First-principles data

a-InGaZnO4 at a low density of 5.24 g/cm³, O atom (bonded to 2 In and 1 Zn; to 2 In and 2 Zn without the defect; 3.72 Å from the defect) at an O vacancy holding two H (charge 0; as two H on metals; the missing O was bonded to 2 In and 2 Zn; nearest metals Zn at 2.1 Å, In at 2.2 Å, Zn at 2.6 Å, In at 3.2 Å and Ga at 3.4 Å); LAK on r2SCAN geometries (remark: such values missed their lab check; a learned potential made the glass; includes a lasting rearrangement of the glass); ¹⁷O C_Q 4.53 MHz